Formula  Space group  Functional  Result
CsPaMoO6  No. 74  r2SCAN shifted to the HSE06 gap  computed E_onset − Eg 0.53 eV; direct optical absorption onset E_onset at 10 μm⁻¹ 3.55 eV; direct absorption coefficient at 589 nm 0.00 per μm; η_max of an ideal 0.5 μm thick solar cell (direct transitions only) 4.0 %
langbeinite-type K2Mg2Be3F12  -  hybrid DFT (HSE06)  computed E_gap 9.47 eV
Fe2OF3  No. 5  r2SCAN+U  average volume per atom 11.6 Å^3/atom
MoMnPt6  No. 123  DFT (r2SCAN)  electronic density of states at the Fermi level N(EF) 0.54 per eV per atom
MgNb3Ir4  P4/mmm  DFT (r2SCAN)  ε1 at 633 nm 9.3; imaginary dielectric function ε2(633 nm) 27
SrTeSe2  No. 31  r2SCAN+rVV10 shifted to the HSE06 gap  long-wavelength refractive index 3.07; ε∞ 9.42; index of refraction n for 589 nm light 4.27; static electronic birefringence 1.143; birefringence Δn at 589 nm 2.706; direct optical absorption onset E_onset at 1 μm⁻¹ 1.77 eV
Fe2AsTe3  Pm  DFT (r2SCAN)  slope of ln(magnetic moment) vs. ln(volume) 4.87; bulk modulus B 80.7 GPa
TaIr3In2  No. 123  DFT (r2SCAN)  ρλ figure of merit along the worst transport axis 10.5 ×10⁻¹⁶ Ω m²
Rb3Cd2MnCl9  P-3m1  r2SCAN+U+rVV10  mh* (ab plane) 0.77 m_e; c-axis hole effective mass 0.88 m_e
HfMnAl2  No. 63  DFT (r2SCAN)  shear modulus μ 76.3 GPa; modulus of elasticity in tension 188 GPa; Poisson's ratio σ 0.23; mass per unit volume 7.22 g/cm3; bulk modulus B 117 GPa; universal anisotropy index A^U 0.70
Li3CeBi2S6  No. 12  DFT (r2SCAN)  electron DOS effective mass 1.4 m_e; effective DOS Nc (T = 300 K) 4e+19 cm^-3; E(next same-spin CB) − E(lowest CB) 0.12 eV; energy offset to the CBM of the other spin channel 0.22 eV; hole density-of-states effective mass 24 m_e; 300 K effective density of valence-band states NV 2.9e+21 cm^-3
La2ScCu2  No. 127  DFT (r2SCAN)  average QTAIM charge of La 1.04 e; average QTAIM charge of Sc 0.67 e; average QTAIM charge of Cu -1.37 e